Computed values

r2SCAN meta-GGA predicts that a Sb substitutional on Ga (Sb$_{Ga}$) in GaInO$_{4}$Zn (space group P2/m) (cation-ordered phase, lowest-total-energy configuration at each defect charge) (remark: not checked against measurements) has a relaxation volume (charge 0) of 12.3 Å³, a slope of the formation energy with tensile biaxial strain in the (001) plane (charge 0) of -87 meV/% and a slope of the formation energy with tensile strain under uniaxial stress along [100] (charge 0) of 31 meV/%.
LAK on r2SCAN geometries gives an O atom (bonded to 4 Zn; to 3 Zn without the defect; 2.76 Å from the defect) at an O vacancy holding two H (charge +2; as one H on metal and a hydroxyl; the missing O was bonded to 4 Zn; nearest metals Zn at 2.0 Å, Zn at 2.3 Å, Zn at 2.3 Å, Zn at 2.3 Å and Zn at 3.5 Å) in a-InGaZnO (In:Ga:Zn = 1:1:4) (remark: such values missed their lab check; a learned potential made the glass) a quadrupole coupling C_Q of ¹⁷O of 3.15 MHz.
r2SCAN meta-GGA predicts that Cu (space group Fm$\bar{3}$m) (under uniaxial strain perpendicular to (111), in-plane lattice parameters fixed) has a lowest phonon frequency (over a small supercell's wavevectors without the translations, negative if imaginary, at 12% tensile strain) of 1.84 THz and a lowest phonon frequency (over a small supercell's wavevectors without the translations, negative if imaginary, at 15% tensile strain) of 1.21 THz.
ωB97M-V//ωB97X-D3(BJ) predicts that gaseous P(NMe2)3 (name: tris(dimethylamino)phosphine) has a N 2p share of the orbital emptied by vertical ionization of 48 %, a P 3p share of the orbital emptied by vertical ionization of 24 %, a H 1s share of the orbital emptied by vertical ionization of 10 %, a P 3s share of the orbital emptied by vertical ionization of 8 %, a C 2p share of the orbital emptied by vertical ionization of 5 % and a root-mean-square radius of the orbital emptied by vertical ionization of 1.8 Å.
RPBE ΔSCF on r2SCAN+rVV10 geometries predicts that a Si atom (in C8H21N2Si; bonded to H and 2 N, and to Co of the surface) of reacted SiH2(NEt2)2 (split into C8H21N2Si (on Co and Si) and H (on Co)) on adsorbate-free CoSi$_{2}$(111) cut to expose an intact Si-Co-Si sandwich layer (coverage 0.91 × 10¹⁴ cm⁻²) (remark: its lab check passed, but had no case like this; other products may be lower) has a core-level Si 2p3/2 binding energy (from the Fermi level, calibrated to one measured line) of 100.90 eV and a core-level Si 2p3/2 binding-energy shift (relative to the substrate's own line) of 1.41 eV.
rev-vdW-DF2 gives a bilayer of WSSe (Se-W-S from the bottom) on MoSe2 in AbA BaB stacking (sites lettered from the bottom, anions in capitals, strained to a common lattice) (remark: not checked against measurements) a valence band maximum relative to the vacuum above of -5.890 eV and a conduction band minimum relative to the vacuum above of -4.753 eV.
transition-state theory with Eckart tunneling on PW6B95-D3(BJ)//ωB97X-D3(BJ) gives the bimolecular gas-phase O-transfer step from RhCl(PF3) + N2O to RhOCl(PF3) + N2 (remark: the same calculation in ωB97M-V missed its lab check on rates) a log10 of the rate constant in cm³ molecule⁻¹ s⁻¹ (100 °C, high-pressure limit) of -23.4, a log10 of the rate constant in cm³ molecule⁻¹ s⁻¹ (200 °C, high-pressure limit) of -21.3, a log10 of the rate constant in cm³ molecule⁻¹ s⁻¹ (300 °C, high-pressure limit) of -19.9 and a log10 of the rate constant in cm³ molecule⁻¹ s⁻¹ (400 °C, high-pressure limit) of -18.9.
harmonic transition-state theory on RPBE//rev-vdW-DF2 gives the reaction WOCl$_{4}$* + H* → WOCl$_{3}$* + HCl* on the W(110) surface (remark: the barrier may be far too high, as the path may not begin at the reactant's lowest pose; only an estimate, as no saddle converged) a log10 of the forward rate constant in s⁻¹ (200 °C, per site at unit coverages) of -6.6, a log10 of the forward rate constant in s⁻¹ (300 °C, per site at unit coverages) of -2.8, a log10 of the forward rate constant in s⁻¹ (400 °C, per site at unit coverages) of -0.1 and a log10 of the backward rate constant in s⁻¹ (300 °C, per site at unit coverages) of 2.6.
rev-vdW-DF2 on r2SCAN+rVV10 geometries predicts that the reaction B-N + HF → B-F + H-N of one molecule with one B-N bond in amorphous sp²-bonded BN (at one 1.46 Å bond picked as typical, with the attacked B bonded to 3 N, and the leaving N to 3 B at angles of 121° and 129° to the bond) (remark: barely checked against measurements; the glass is a bond-switching model; probably about 0.2 eV too low, to judge by coupled cluster on molecules) has a transition-state energy (relative to the free gas and the empty glass) of 0.68 eV and an activation barrier (from the molecule's lowest state beside the bond) of 1.12 eV.
GGA-PBEsol predicts that the Σ51 (551)[1-10] symmetric tilt grain boundary in CsCl-type IrAl (remark: not checked against measurements) has a work of separation of 3.27 J/m².
transition-state theory on rev-vdW-DF2//r2SCAN+rVV10 predicts that the reaction AlMe3 → C3H8Al* + H* (by C-H scission; AlMe3 = trimethylaluminium) at a full inhibitor layer of bis(dimethylamino)dimethylsilane (bound by SiMe2(NMe2)2 → SiC6H17N2* + ½ H2; 1.9 per nm²) on bare Ru(0001) (1.57 nm² cell, gas at 10 Pa) (remark: not checked against measurements; an unconfirmed saddle; assumes that the H is carried off; other bonds change too; the inhibitors move aside, over an unknown barrier; with estimated vibrations) has a log10 of the net rate per site in s⁻¹, ignoring competing reactions (150 °C) of 4.5, a log10 of the net rate per site in s⁻¹, ignoring competing reactions (250 °C) of 4.2 and a log10 of the net rate per site in s⁻¹, ignoring competing reactions (350 °C) of 3.6.
HSE06 on r2SCAN geometries predicts that an O atom (bonded to 4 In; 3.90 Å from the defect) at interstitial H (charge -1; as a hydroxyl; nearest metals In at 2.6 Å, In at 2.7 Å, In at 2.7 Å, Zn at 2.8 Å and Ga at 2.9 Å) in amorphous In-Ga-Zn oxide (In:Ga:Zn = 5:1:6) (remark: such values missed their lab check; a learned potential made the glass; metals trap two of the electrons, and in HSE06 such forms are almost never as stable as charge +1; includes a lasting rearrangement of the glass) has a quadrupole coupling C_Q of ¹⁷O of -1.91 MHz.
rev-vdW-DF2 gives AlH(CH3)2F adsorbed on Al-terminated RuAl(100) (remark: this method missed its lab check) a formation energy (against Al(s), CH4(g), HF(g) and H2(g)) of -2.52 eV.
r2SCAN meta-GGA predicts that interstitial O in a stack of amorphous SiO2 between W(110) electrodes with 1.8 more O per nm² (2.0 Å from the electrode's outer plane at interface 2, 8.8×10¹³ per cm²) (remark: one site in one model; not checked against measurements) has a formation energy at the electrode's Fermi level (against O2 molecules) of -4.12 eV.
HSE06 ΔSCF on r2SCAN+rVV10 geometries predicts that a surface Zr atom (bonded to 6 O, and to F of the adsorbate; 1.4 Å below the adsorbate-free surface's top heavy atom; one of 2 alike) beside reacted F2 (split into 2 × F (on Zr)) on hydroxylated monoclinic ZrO$_{2}$ ($\bar{1}$11) facet with 4.5 μ-OH groups per nm² (coverage 0.75 × 10¹⁴ cm⁻²) (remark: its lab check passed, but had no case like this; its calibration, in a metal, may not carry over; other products may be lower; less sure for a transition metal in a compound) has a core-level Zr 3d5/2 binding energy (from the vacuum level of the adsorbate-free surface, calibrated to one measured line) of 186.33 eV.
ωB97M-V//r2SCAN+rVV10 gives Co$_{2}$(CO)$_{8}$-adsorbed hydroxylated α-Al$_{2}$O$_{3}$ (0001) surface, 15.3 bridging OH groups/nm² (associative (non-dissociative) adsorption at 0.73 nm⁻²) (remark: not checked against measurements) an adsorption energy (negative if bound) of -0.62 eV.
RPBE gives Mo_6 adsorbed on F-for-N substituted TiN(111) (the next N layer fully replaced by F) (lowest-energy isomer identified, without surface reaction) (remark: the same calculation in r2SCAN+rVV10 missed its lab check; rests on an intact structure that is metastable against reacting with the surface; an idealized termination) a binding energy per atom against isolated adatoms (positive if bound) of 2.99 eV, an energy to detach one atom as an isolated adatom of 4.29 eV, an energy per atom relative to the bulk metal of 2.65 eV, a binding energy per atom against free atoms (positive if bound) of 3.00 eV and an energy to split into adsorbed clusters of 3 and 3 atoms of 5.89 eV.
scalar-relativistic r2SCAN predicts that the isolated neutral F–Pb diatomic system (minimum-energy electronic state among those found) has a highest occupied orbital energy (0.25 Å apart) of -2.51 eV, a highest occupied orbital energy (0.3 Å apart) of -2.61 eV, a highest occupied orbital energy (0.35 Å apart) of -3.31 eV, a highest occupied orbital energy (0.4 Å apart) of -4.48 eV, a highest occupied orbital energy (0.45 Å apart) of -4.89 eV and a highest occupied orbital energy (0.5 Å apart) of -4.66 eV.
r2SCAN+rVV10 gives the band of the C-H stretch of CH3 bonded to N (the highest in wavenumber of 3 such; one mode per cell) at the reacting site after the step N-H* + HfCp(NMe2)3 → N-Hf(C5H5)(NMe2)2* + HNMe2 on β-Si3N4(0001) with 6.0 NH2 and 6.0 NH per nm² (1.5 nm² cell) (remark: the product may have lower forms) a mean length of the stretching bonds of 1.087 Å and a Cartesian force constant between the bond's two atoms (along the bond) of 31.2 eV/Å².
HSE06 on r2SCAN geometries gives an In atom (bonded to 4 O; to 5 O without the defect; 3.03 Å from the defect) at an O vacancy holding two H (charge +2; as one H on metal and a hydroxyl; the missing O was bonded to 2 In, 1 Ga and 1 Zn; nearest metals Ga at 1.9 Å, Zn at 2.4 Å, In at 2.7 Å, In at 3.0 Å and In at 3.7 Å) in amorphous In-Ga-Zn oxide (In:Ga:Zn = 3:2:1) (remark: such values missed their lab check, which had only other elements; a learned potential made the glass) a quadrupole coupling C_Q of ¹¹⁵In of -206 MHz.
TASK on r2SCAN geometries gives SnO$_{2}$ (P42/mnm) doped on the O site at an atomic ratio F/(F+O) of 3.12% (1.7×10²¹ cm⁻³) (neutral dopants on a regular lattice, r2SCAN cell of the dopant-free crystal, SOC off) (remark: not checked against measurements) a dopant scattering potential for electrons (rms matrix element times cell volume, between states 0.82 Å⁻¹ apart and 1.90 eV from the band edge) of 34 eV Å³.
RPBE//r2SCAN+rVV10 predicts that the reaction Mg (adatom) + Al (top layer) → Mg (top layer) + Al (adatom) (incorporation of an adatom) on clean (11$\bar{2}$0) face of AlN (periodic surface cell, 1.07 nm²) (remark: not checked against measurements) has an incorporation energy (negative if favourable) of 0.52 eV.
r2SCAN+rVV10 predicts that a rearranged form of amorphous SiO2 with OH, after adsorbing 4.1 HF per nm² (1.45 nm² cell) (remark: a rebuilt layer, which a real surface needn't reach; one patch of a glass that a learned potential made) has a highest occupied level of the slab's upper half (relative to vacuum) of -8.32 eV and a lowest unoccupied level of the slab's upper half (relative to vacuum) of -1.79 eV.
GGA-PBEsol predicts that P at the Σ5 (001) twist grain boundary in fcc Rh (one solute atom per 0.72 nm²) (remark: the same calculation in r2SCAN missed its lab check) has a segregation energy from a substitutional site in bulk Rh (negative if bound) (most stable site) of -1.17 eV.